Computed values

Q: What does r2SCAN+rVV10 give for CsNaTl2Cl4 (space group Imma)?
A: The n(Cs 5p) per atom summed over filled states is 6.0, the occupied Cs 5p band center relative to the valence band maximum is -6.93 eV, the n(Tl 6s) per atom summed over filled states is 1.9, the occupied Tl 6s band center relative to the valence band maximum is -3.59 eV, the n(Tl 6p) per atom summed over filled states is 0.7 and the n(Cl 3p) per atom summed over filled states is 5.6.

Task: estimate the DFT-r2SCAN result for CeMn2B6 (space group Immm).
Answer: n(B 2p) per atom summed over filled states 2.5 and DOS-weighted average of E − E_F over occupied B 2p states -4.89 eV

Q: What does DFT-r2SCAN give for Eu3Ga8 (space group Immm)?
A: The n(Ga 4p) per atom summed over filled states is 2.1 and the DOS-weighted average of E − E_F over occupied Ga 4p states is -2.93 eV.

Task: estimate the DFT-r2SCAN result for Na14LiBa14N6 (space group Fm-3m).
Answer: n(Ba 5p) per atom summed over filled states 6.0, DOS-weighted average of E − E_F over occupied Ba 5p states -13.98 eV, n(N 2p) per atom summed over filled states 4.7 and DOS-weighted average of E − E_F over occupied N 2p states -1.95 eV

Task: estimate the DFT-r2SCAN result for ScCoSi (space group Pnma).
Answer: n(Sc 3d) per atom summed over filled states 1.9, DOS-weighted average of E − E_F over occupied Sc 3d states -2.26 eV, n(Co 3d) per atom summed over filled states 8.0, DOS-weighted average of E − E_F over occupied Co 3d states -2.03 eV, n(Si 3p) per atom summed over filled states 3.2 and DOS-weighted average of E − E_F over occupied Si 3p states -3.34 eV

Task: estimate the DFT-r2SCAN result for ZrPdZnIn (space group F-43m).
Answer: n(Zr 4d) per atom summed over filled states 3.3, DOS-weighted average of E − E_F over occupied Zr 4d states -2.71 eV, n(Pd 4d) per atom summed over filled states 9.3, DOS-weighted average of E − E_F over occupied Pd 4d states -3.89 eV, n(Zn 3d) per atom summed over filled states 9.9 and DOS-weighted average of E − E_F over occupied Zn 3d states -8.12 eV

Task: estimate the r2SCAN+U result for BiMnVO5 (space group P-1).
Answer: n(Bi 6s) per atom summed over filled states 1.7, occupied Bi 6s band center relative to the valence band maximum -9.67 eV, n(Bi 6p) per atom summed over filled states 1.3, occupied Bi 6p band center relative to the valence band maximum -5.11 eV, n(Mn 3d) per atom summed over filled states 5.1 and occupied Mn 3d band center relative to the valence band maximum -2.87 eV

Task: estimate the DFT-r2SCAN result for PaMnFeP2 (space group I-4m2).
Answer: n(Pa 6d) per atom summed over filled states 3.2, n(Pa 5f) per atom summed over filled states 1.8, DOS-weighted average of E − E_F over occupied Pa 5f states -1.35 eV, n(Mn 3d) per atom summed over filled states 6.1, DOS-weighted average of E − E_F over occupied Mn 3d states -2.06 eV and n(Fe 3d) per atom summed over filled states 7.0

Q: What does DFT-r2SCAN give for SrPb(OH)2Br2 (space group Cm)?
A: The n(Pb 6s) per atom summed over filled states is 1.9, the occupied Pb 6s band center relative to the valence band maximum is -5.59 eV, the n(Pb 6p) per atom summed over filled states is 1.0, the occupied Pb 6p band center relative to the valence band maximum is -2.46 eV, the n(O 2p) per atom summed over filled states is 5.1 and the occupied O 2p band center relative to the valence band maximum is -2.85 eV.

Task: estimate the r2SCAN+rVV10 result for Pb2AcAgS4 (space group Cmcm).
Answer: n(Ag 4d) per atom summed over filled states 9.8, occupied Ag 4d band center relative to the valence band maximum -3.87 eV, n(Pb 6s) per atom summed over filled states 1.9, occupied Pb 6s band center relative to the valence band maximum -6.99 eV, n(Pb 6p) per atom summed over filled states 1.5 and n(Ac 6d) per atom summed over filled states 1.7

Task: estimate the DFT-r2SCAN result for MgZr2Mn (space group P4/mmm).
Answer: n(Zr 4d) per atom summed over filled states 3.4, DOS-weighted average of E − E_F over occupied Zr 4d states -1.58 eV, n(Mn 3d) per atom summed over filled states 5.5 and DOS-weighted average of E − E_F over occupied Mn 3d states -2.85 eV

Task: estimate the DFT-r2SCAN result for Ti3PdIn2 (space group P4/mmm).
Answer: n(In 5p) per atom summed over filled states 2.5 and DOS-weighted average of E − E_F over occupied In 5p states -3.43 eV

Q: What does r2SCAN+rVV10 give for Er6CoTe2 (space group Amm2)?
A: The n(Te 5p) per atom summed over filled states is 4.3 and the DOS-weighted average of E − E_F over occupied Te 5p states is -4.52 eV.

Q: What does DFT-r2SCAN give for AgAlGe2O6 (space group C2/c)?
A: The n(Ag 4d) per atom summed over filled states is 9.9, the occupied Ag 4d band center relative to the valence band maximum is -1.65 eV, the n(Al 3p) per atom summed over filled states is 0.7, the occupied Al 3p band center relative to the valence band maximum is -4.72 eV, the n(Ge 4s) per atom summed over filled states is 0.5 and the occupied Ge 4s band center relative to the valence band maximum is -8.97 eV.

Task: estimate the r2SCAN+rVV10 result for Cu2As4S3Cl2 (space group P2_1/m).
Answer: n(Cl 3p) per atom summed over filled states 5.6 and occupied Cl 3p band center relative to the valence band maximum -3.23 eV

Task: estimate the DFT-r2SCAN result for indite (iron indium sulfide).
Answer: n(Fe 3d) per atom summed over filled states 6.3, occupied Fe 3d band center relative to the valence band maximum -3.48 eV, n(In 5s) per atom summed over filled states 0.9, occupied In 5s band center relative to the valence band maximum -7.12 eV, n(In 5p) per atom summed over filled states 1.5 and n(S 3p) per atom summed over filled states 4.8

Task: estimate the DFT-r2SCAN result for Hf4NiC2 (space group Cmcm).
Answer: n(Hf 5d) per atom summed over filled states 2.9, DOS-weighted average of E − E_F over occupied Hf 5d states -2.55 eV, n(Ni 3d) per atom summed over filled states 8.7, DOS-weighted average of E − E_F over occupied Ni 3d states -2.42 eV, n(C 2p) per atom summed over filled states 3.4 and DOS-weighted average of E − E_F over occupied C 2p states -3.15 eV

Q: What does DFT-r2SCAN give for PdPt4 (space group Immm)?
A: The n(Pd 4d) per atom summed over filled states is 9.2, the DOS-weighted average of E − E_F over occupied Pd 4d states is -2.83 eV, the n(Pt 5d) per atom summed over filled states is 8.9 and the DOS-weighted average of E − E_F over occupied Pt 5d states is -3.34 eV.

Task: estimate the DFT-r2SCAN result for Ca2GaRhO5 (space group Cmc21).
Answer: n(Ga 4s) per atom summed over filled states 0.5, occupied Ga 4s band center relative to the valence band maximum -6.91 eV, n(Ga 4p) per atom summed over filled states 0.7, occupied Ga 4p band center relative to the valence band maximum -5.03 eV, n(Rh 4d) per atom summed over filled states 7.4 and occupied Rh 4d band center relative to the valence band maximum -2.26 eV

Q: What does DFT-r2SCAN give for Hf4AlN2 (space group Cmcm)?
A: The n(Hf 5d) per atom summed over filled states is 2.8, the DOS-weighted average of E − E_F over occupied Hf 5d states is -2.94 eV, the n(Al 3p) per atom summed over filled states is 2.4, the DOS-weighted average of E − E_F over occupied Al 3p states is -2.77 eV, the n(N 2p) per atom summed over filled states is 4.1 and the DOS-weighted average of E − E_F over occupied N 2p states is -5.43 eV.

Task: estimate the r2SCAN+rVV10 result for In2ThSnTe4 (space group P2/m).
Answer: n(In 5s) per atom summed over filled states 1.9, occupied In 5s band center relative to the valence band maximum -3.89 eV, n(In 5p) per atom summed over filled states 1.1, n(Th 6d) per atom summed over filled states 2.5, n(Th 5f) per atom summed over filled states 0.6 and occupied Th 5f band center relative to the valence band maximum -2.15 eV

Task: estimate the DFT-r2SCAN result for LiZnP (space group F-43m).
Answer: n(Zn 3d) per atom summed over filled states 10, occupied Zn 3d band center relative to the valence band maximum -7.22 eV, n(P 3p) per atom summed over filled states 4.8 and occupied P 3p band center relative to the valence band maximum -2.85 eV

Q: What does DFT-r2SCAN give for LiTi2N3 (space group Immm)?
A: The n(Ti 3d) per atom summed over filled states is 2.2, the occupied Ti 3d band center relative to the valence band maximum is -3.65 eV, the n(N 2p) per atom summed over filled states is 4.2 and the occupied N 2p band center relative to the valence band maximum is -3.24 eV.

Task: estimate the DFT-r2SCAN result for TiVMnFe (space group P4mm).
Answer: n(Ti 3d) per atom summed over filled states 3.0, DOS-weighted average of E − E_F over occupied Ti 3d states -1.89 eV, n(V 3d) per atom summed over filled states 3.9, DOS-weighted average of E − E_F over occupied V 3d states -2.21 eV, n(Mn 3d) per atom summed over filled states 5.9 and DOS-weighted average of E − E_F over occupied Mn 3d states -2.24 eV